First-principles data

## bare Ta(110) surface, surface Ta atom (bonded to 10 Ta, and to W and 2 Cl of the adsorbate; level with the adsorbate-free surface's top heavy atom; one of 4 alike) beside the adsorbed product of the step WCl5 → WCl4* + Cl*, 0.81 nm⁻² coverage
PBEsol ΔSCF on r²SCAN+rVV10 geometries results
remark: its lab check passed, but had no case like this; the product may have lower forms
Ta 4f7/2 binding energy (referenced to the Fermi level, calibrated to one measured line): 22.07 eV
ΔE$_{B}$(Ta 4f7/2) relative to the substrate line: 0.51 eV

## adsorbate-free cubic-phase TaN(100) with structural distortion, surface Ta atom (bonded to 5 N, and to F of the adsorbate; 0.6 Å below the adsorbate-free surface's top heavy atom; one of 3 alike) beside intact adsorbed WF6, 0.65 nm⁻² coverage
RPBE ΔSCF on r²SCAN+rVV10 geometries results
remark: its lab check passed, but had no case like this; the thin slab distorts; the surface is metastable, as it has a lower form; a lower magnetic state wasn't used; the slab is probably too thin, so it may be 0.4 eV off; its calibration, in a metal, may not carry over; a bond of the surface opens
Ta 4f7/2 binding energy (referenced to the Fermi level, calibrated to one measured line): 23.97 eV